Simulation summary

[PBEsol+DMFT] trigonal CoNiCu [P3m1, #156]: largest persistent d-electron local moment in the paramagnet = 0.985 μ_B, maximum short-time (τ = 0) d-shell moment = 1.655 μ_B, m*/m_band = 2.449
[PBEsol+DMFT] tetragonal ReFe2Ni [P4/mmm, #123], at 2.5 gigapascals: largest persistent d-electron local moment in the paramagnet = 0.900 μ_B, maximum short-time (τ = 0) d-shell moment = 2.002 μ_B, m*/m_band = 2.265
[PBEsol+DMFT] tetragonal Ba3Mn2S6 [I4/mmm, #139]: largest persistent d-electron local moment in the paramagnet = 3.821 μ_B, maximum short-time (τ = 0) d-shell moment = 3.963 μ_B
[PBEsol+DMFT] cubic ZrRu2Si [Fm-3m, #225]: largest persistent d-electron local moment in the paramagnet = 0.000 μ_B, maximum short-time (τ = 0) d-shell moment = 1.436 μ_B